{"compound": "Ga4SnO7", "space_group": "Pmn21", "system": "Sn on Ga's site, site 4b at 0.24 0.68 0.02, in the growth that favours it most", "method": "r2SCAN with HSE06 band edges", "defect formation energy of the +1 charge state for E_F at the valence band edge [eV]": -1.04}
{"compound": "barium pentatitanate", "space_group": "P2_1/c", "system": "Nd_Ba, optimal growth conditions for forming the defect", "method": "r2SCAN with HSE06 band edges", "remark": "further charges may be stable", "defect formation energy of the +1 charge state for E_F at the valence band edge [eV]": -3.02}
{"compound": "forsterite (magnesium orthosilicate)", "space_group": "Pnma", "system": "Si_Mg, 4c position, (x, y, z) = (0.22, 0.25, 0.49), growth chemical potentials minimizing the defect's E_form", "method": "r2SCAN with HSE06 band edges", "remark": "further charges may be stable", "defect formation energy of the +1 charge state for E_F at the valence band edge [eV]": -0.24}
{"compound": "Ba2 Bi2 O7", "space_group": "Imma", "system": "O_i, assuming phase equilibrium with the bulk decomposition products", "method": "r2SCAN with HSE06 band edges", "defect formation energy of the +2 charge state for E_F at the valence band edge [eV]": -0.58, "defect formation energy of the +1 charge state for E_F at the valence band edge [eV]": -0.40}
{"compound": "Al14 Mg3 O24", "space_group": "Cm", "system": "Al_i, optimal growth conditions for forming the defect", "method": "r2SCAN with HSE06 band edges", "remark": "further charges may be stable", "defect formation energy of the +1 charge state for E_F at the valence band edge [eV]": -0.75}
{"compound": "HgCd2Te3", "space_group": "Cmc21", "system": "Mn on Cd's site, in the growth that favours it most", "method": "r2SCAN+rVV10 with HSE06 band edges", "defect formation energy of the 0 charge state for E_F at the valence band edge [eV]": 0.06}
{"compound": "Ge3 O8 Sn1", "space_group": "Immm", "system": "Cl_O, 4j site at (0.5, 0, 0.31), most favorable growth conditions for the defect", "method": "r2SCAN with HSE06 band edges", "remark": "further charges may be stable", "defect formation energy of the +1 charge state for E_F at the valence band edge [eV]": -0.21}
{"compound": "2H-tungsten diselenide", "space_group": "P6_3/mmc", "system": "B_i, optimal growth conditions for forming the defect", "method": "r2SCAN+rVV10 with HSE06 band edges", "remark": "further charges may be stable", "defect formation energy of the +2 charge state for E_F at the valence band edge [eV]": 3.46, "defect formation energy of the +1 charge state for E_F at the valence band edge [eV]": 2.58, "defect formation energy of the 0 charge state for E_F at the valence band edge [eV]": 3.16, "defect formation energy of the -1 charge state for E_F at the valence band edge [eV]": 3.96}
{"compound": "tin monoxide", "space_group": "Pmn2_1", "system": "Sn_i, optimal growth conditions for forming the defect", "method": "r2SCAN+rVV10 with HSE06 band edges", "remark": "further charges may be stable", "defect formation energy of the +2 charge state for E_F at the valence band edge [eV]": 0.10}
{"compound": "spinel tin nitride", "system": "Nb_Sn, Wyckoff position 8a at (0.12, 0.12, 0.12), chemical potentials set by the host's decomposition phases", "method": "r2SCAN with HSE06 band edges", "remark": "further charges may be stable", "defect formation energy of the +1 charge state for E_F at the valence band edge [eV]": -1.54, "defect formation energy of the 0 charge state for E_F at the valence band edge [eV]": 0.08}
{"compound": "Mg3 O4 Zn1", "space_group": "Cmmm", "system": "Zn_Mg, Wyckoff position 2a at (0, 0, 0), chemical potentials most favourable to the defect", "method": "r2SCAN with HSE06 band edges", "defect formation energy of the +1 charge state for E_F at the valence band edge [eV]": -0.63, "defect formation energy of the 0 charge state for E_F at the valence band edge [eV]": 0.17}
{"compound": "As3 Ga4 Sb1", "space_group": "P-43m", "system": "H_i, optimal growth conditions for forming the defect", "method": "r2SCAN+rVV10 with HSE06 band edges", "remark": "further charges may be stable", "defect formation energy of the +1 charge state for E_F at the valence band edge [eV]": 1.54, "defect formation energy of the -1 charge state for E_F at the valence band edge [eV]": 2.56}
{"compound": "MgCdO2", "space_group": "R3m", "system": "Ni on Mg's site, in the growth that favours it most", "method": "r2SCAN with HSE06 band edges", "remark": "further charges may be stable", "defect formation energy of the +1 charge state for E_F at the valence band edge [eV]": -0.74, "defect formation energy of the 0 charge state for E_F at the valence band edge [eV]": 0.65}
{"compound": "Sc2(CN2)3", "space_group": "R-3c", "system": "Mn on Sc's site, in equilibrium with the phases into which the crystal would decompose", "method": "r2SCAN with HSE06 band edges", "defect formation energy of the +1 charge state for E_F at the valence band edge [eV]": -0.26, "defect formation energy of the 0 charge state for E_F at the valence band edge [eV]": 1.28}
{"compound": "BaSiO3", "space_group": "R-3m", "system": "Co on Si's site, site 6c at 0 0 0.38, in the growth that favours it most", "method": "r2SCAN with HSE06 band edges", "remark": "Its formation energy is below zero at every Fermi level, so either the crystal takes up this defect in bulk, or a competing phase that would limit it isn't listed", "defect formation energy of the +1 charge state for E_F at the valence band edge [eV]": -0.01}
{"compound": "alpha-tellurium dioxide", "space_group": "P4_12_12", "system": "Ho_Te, optimal growth conditions for forming the defect", "method": "r2SCAN with HSE06 band edges", "defect formation energy of the +2 charge state for E_F at the valence band edge [eV]": 0.20}
{"compound": "Ge1 Hg2 O4", "space_group": "Fddd", "system": "Ge_Hg, assuming phase equilibrium with the bulk decomposition products", "method": "r2SCAN+rVV10 with HSE06 band edges", "remark": "further charges may be stable", "defect formation energy of the +2 charge state for E_F at the valence band edge [eV]": -1.29, "defect formation energy of the +1 charge state for E_F at the valence band edge [eV]": 0.81}
{"compound": "thulium titanate", "space_group": "Fd-3m", "system": "Nb_Ti, optimal growth conditions for forming the defect", "method": "r2SCAN with HSE06 band edges", "remark": "further charges may be stable", "defect formation energy of the +1 charge state for E_F at the valence band edge [eV]": -2.82}
{"compound": "lanthanum vanadate", "space_group": "P2_1/c", "system": "La_V, optimal growth conditions for forming the defect", "method": "r2SCAN with HSE06 band edges", "defect formation energy of the +4 charge state for E_F at the valence band edge [eV]": -2.54, "defect formation energy of the +3 charge state for E_F at the valence band edge [eV]": -0.93, "defect formation energy of the +1 charge state for E_F at the valence band edge [eV]": 1.69, "defect formation energy of the -1 charge state for E_F at the valence band edge [eV]": 6.36, "defect formation energy of the -2 charge state for E_F at the valence band edge [eV]": 8.35}
{"compound": "CNAS (Ca3Al3NbSi2O14)", "system": "W_Nb, optimal growth conditions for forming the defect", "method": "r2SCAN with HSE06 band edges", "defect formation energy of the +1 charge state for E_F at the valence band edge [eV]": -3.29, "defect formation energy of the 0 charge state for E_F at the valence band edge [eV]": 0.92, "defect formation energy of the -1 charge state for E_F at the valence band edge [eV]": 5.93}
{"compound": "Sr2GeO4", "space_group": "Fddd", "system": "Al on Ge's site, in the growth that favours it most", "method": "r2SCAN with HSE06 band edges", "defect formation energy of the 0 charge state for E_F at the valence band edge [eV]": 1.18, "defect formation energy of the -1 charge state for E_F at the valence band edge [eV]": 3.16}
{"compound": "cubic scandium fluoride", "system": "O_F, optimal growth conditions for forming the defect", "method": "r2SCAN with HSE06 band edges", "defect formation energy of the +2 charge state for E_F at the valence band edge [eV]": -1.05, "defect formation energy of the +1 charge state for E_F at the valence band edge [eV]": 0.07}
{"compound": "O8 Sc1 Te2 V1", "space_group": "P2_1/c", "system": "vanadium-on-Te antisite, crystallographic site 4e at (0.35, 0.74, 0.28), synthesis conditions most favoring the defect", "method": "r2SCAN+rVV10 with HSE06 band edges", "defect formation energy of the +1 charge state for E_F at the valence band edge [eV]": -0.53, "defect formation energy of the 0 charge state for E_F at the valence band edge [eV]": 1.53, "defect formation energy of the -1 charge state for E_F at the valence band edge [eV]": 4.62}
{"compound": "O5 Si1 Sr1 Ti1", "space_group": "C2/c", "system": "Nb_Ti, optimal growth conditions for forming the defect", "method": "r2SCAN with HSE06 band edges", "remark": "further charges may be stable", "defect formation energy of the +1 charge state for E_F at the valence band edge [eV]": -3.81, "defect formation energy of the 0 charge state for E_F at the valence band edge [eV]": -0.07}
{"compound": "Al1 In3 Sb4", "space_group": "I-42m", "system": "Mn_In, 4d site at (0, 0.5, 0.25), at the chemical potential limit giving the lowest defect formation energy", "method": "r2SCAN+rVV10 with HSE06 band edges", "remark": "further charges may be stable", "defect formation energy of the 0 charge state for E_F at the valence band edge [eV]": 0.98, "defect formation energy of the -1 charge state for E_F at the valence band edge [eV]": 1.11}
{"compound": "Ag2 As1 O6 V1", "space_group": "P-1", "system": "Mo_V, optimal growth conditions for forming the defect", "method": "r2SCAN with HSE06 band edges", "remark": "further charges may be stable", "defect formation energy of the +1 charge state for E_F at the valence band edge [eV]": -1.24, "defect formation energy of the 0 charge state for E_F at the valence band edge [eV]": 0.79}
{"compound": "O6 Sc3 Y1", "space_group": "Ia-3", "system": "O_i, optimal growth conditions for forming the defect", "method": "r2SCAN with HSE06 band edges", "defect formation energy of the +2 charge state for E_F at the valence band edge [eV]": 1.07}
{"compound": "defect chalcopyrite zinc gallium selenide", "system": "Mn_Zn, optimal growth conditions for forming the defect", "method": "r2SCAN with HSE06 band edges", "remark": "further charges may be stable", "defect formation energy of the +2 charge state for E_F at the valence band edge [eV]": 0.46, "defect formation energy of the +1 charge state for E_F at the valence band edge [eV]": 0.11, "defect formation energy of the 0 charge state for E_F at the valence band edge [eV]": 0.01}
{"compound": "Ca2 Hf1 O6 Zr1", "space_group": "P2_1/c", "system": "Hf_Zr, optimal growth conditions for forming the defect", "method": "r2SCAN with HSE06 band edges", "remark": "further charges may be stable", "defect formation energy of the 0 charge state for E_F at the valence band edge [eV]": 0.00}
{"compound": "Zn2MoO4(TeO3)", "space_group": "P21", "system": "Zn on Te's site, in the growth that favours it most", "method": "r2SCAN with HSE06 band edges", "defect formation energy of the +3 charge state for E_F at the valence band edge [eV]": -0.38, "defect formation energy of the +1 charge state for E_F at the valence band edge [eV]": 1.92}
{"compound": "Al17 N3 O21", "space_group": "P1", "system": "Fe_Al, Wyckoff position 1a at (0.0, 1.0, 0.51), chemical potentials most favourable to the defect", "method": "r2SCAN with HSE06 band edges", "defect formation energy of the +1 charge state for E_F at the valence band edge [eV]": 1.74}
{"compound": "monteponite (cadmium oxide)", "system": "Mg_Cd, optimal growth conditions for forming the defect", "method": "r2SCAN with HSE06 band edges", "defect formation energy of the 0 charge state for E_F at the valence band edge [eV]": 0.53}